Calculated properties

Compound & Symmetry & System & Theory & Result \\
\hline
W3MoS8 & P-6m2 & - & PBE+D3(BJ) & volume 17.4 Å³/atom \\
TaTe2 & - & sheet & r2SCAN & wavenumber of the lowest-lying optical phonon at the Brillouin zone centre (negative if imaginary) 109.7 1/cm \\
Co₂InSb & P2₁ & ε_[001] = -0.75%, uniaxial & r2SCAN & maximum first-shell Co–neighbour separation r_max 3.259 angstrom; average strain perpendicular to the loading direction 0.257 % \\
Sr₂ZrTiO₆ & I4/m & - & PBEsol & formation energy per atom -3.32 eV per atom \\
Sb₄SeS & Pc & - & MACE-MPA-0 (machine-learned potential) & volume 29.1 Å³/atom \\
TaMoSe₄ & - & sheet, -1.5% in-plane uniaxial strain perpendicular to the shortest lattice vector & rev-vdW-DF2 & vacuum work function 5.63 eV \\
Cd₂ZnTe₃ & Imm2 & -2% (010) biaxial strain & HSE06@PBE & theoretical band gap 1.57 eV \\
SrCaCu₂O₄ & P4/mmm & +0.5% (001) biaxial strain & PBE & DOS within ~0.2 eV of EF 0.190 states/eV per atom; E_strained − E_unstrained 0.790 meV/atom; mean in-plane normal stress in the tension-positive convention 1.833 GPa \\